Calculated properties

When a Zn atom (bonded to 5 O at 1.92 to 2.30 Å) in amorphous InGaZnO4 with a low mass density of 5.53 g cm⁻³ (defect-free, quenched sample 5) is calculated with HSE06 on r²SCAN geometries (remark: such values missed their lab check; a learned potential made the glass), the ⁶⁷Zn quadrupole coupling C_Q (eQV_zz/h) is 16.8 MHz.